Simulation summary

* Ba₃SrN₄Cl₂ (P1): PET-OMat-S (machine-learned potential) B0 35 GPa
* Zn6S2Te3Se (P1): SevenNet-l3i5+D3(BJ) (machine-learned potential) B0 62 GPa
* Sn2GeSi5 (P-42m): DFT (PBEsol) B0 73 GPa
* ScLu2TaO7 (Cmcm): SevenNet-l3i5 (machine-learned potential) B0 171 GPa
* RbAcSeTe (R3m): DFT (PBEsol) B0 28 GPa
* KNaCdSe₂ (I4̄m2): DFT-LDA B0 32 GPa
* TaWSiC₃ (P3m1): PET-OMat-S (machine-learned potential) B0 208 GPa
* Ta₅TiC₃ (P3m1): MACE-MPA-0 (machine-learned potential) B0 259 GPa
* Ti₆P (P3̄1m): DFT (PBEsol) B0 111 GPa
* LiHfIrGe (F4̄3m): DFT-LDA B0 178 GPa
* Ba₃TiSn₂O₉ (P3̄m1): DFT (PBEsol) B0 161 GPa
* HfPtSi (F-43m): DFT (PBEsol) B0 175 GPa
* ScZrN (P6̄m2): hybrid DFT (HSE06) B0 129 GPa
* BaPt₂Zn₄ (I4/mmm): hybrid DFT (HSE06) B0 98 GPa
* BaCuSn (P6₃/mmc): DFT (r2SCAN) B0 44 GPa
* InAl₂Se₃ (C2/m): HSE06+D3(BJ) B0 31 GPa
* CaCuSi₃ (I4mm): PET-MAD-S 1.6 (machine-learned potential) B0 87 GPa
* VPt3Zn2 (P4/mmm): hybrid DFT (HSE06) B0 209 GPa
* BaFeAsO₆ (P312): DFT (PBEsol) (remark: not the ground state) B0 111 GPa
* Ba₂Co₂OSe₂F₂ (I4/mmm): hybrid DFT (HSE06) B0 67 GPa
* MoPt₂Cu (P4/mmm): DFT (PBEsol) B0 255 GPa
* BaSrPb (F-43m): DFT (r2SCAN) B0 23 GPa
* CaAuGa₆ (P4/mmm): MACE-MPA-0 (machine-learned potential) B0 54 GPa
* TiW₃B₄ (Pmm2): PET-OMAD-S (machine-learned potential) B0 287 GPa
* BAl₃P₃As (Pm): MACE-MPA-0 (machine-learned potential) B0 86 GPa
* ZrTi₂InB (P4/mmm): hybrid DFT (HSE06) B0 134 GPa
* Pb2CdSSe2 (P-3m1): DFT (PBEsol) B0 62 GPa
* Ti₂WCu (P4/mmm): DFT (r2SCAN) B0 160 GPa
* In₂Al₂AsP₃ (P4̄m2): PET-OMAD-S (machine-learned potential) B0 70 GPa
* AgCu₂InSe₄ (I4̄2m): DFT (PBEsol) B0 67 GPa
* Ba₂SrMgS₄ (Cmmm): DFT (PBEsol) B0 47 GPa
* W₂GeSi₃ (P4/nmm): PET-OMAD-S (machine-learned potential) B0 208 GPa